clean AlN(000-1) (2×2) Al-adatom surface, reaction AlCl3(g) → AlCl2* + Cl* (dissociative adsorption; AlCl2 goes to the N rest atom and Cl to the Al adatom) at an adatom and the nearest rest atom (bare Al and bare N), periodic cell with a 1.00 nm² cross section | r2SCAN+rVV10 | TS bond length of the new Al-N bond 1.78 Å | TS bond length of the new Cl-Al bond 2.17 Å | TS bond length of the scissile Al-Cl bond 3.41 Å